Calculated properties

compound	space group	case	functional	remark	base-10 logarithm of the number of vacancies per host atom needed to bind half of the sulfur atoms at 100 °C	base-10 logarithm of the number of vacancies per host atom needed to bind half of the sulfur atoms at 400 °C	base-10 logarithm of the number of vacancies per host atom needed to bind half of the sulfur atoms at 800 °C
W	Pm-3n	S–vacancy complex, lowest-energy W site	r2SCAN+rVV10 on rescaled r2SCAN geometries	not checked against measurements	-79.3	-44.3	-28.0
ruthenium oxide RuO2	P42/mnm	one S atom captured by the Ru monovacancy	DFT-r2SCAN	not checked against measurements; run without spin, though r2SCAN would give the crystal moments	-62.3	-34.9	-22.2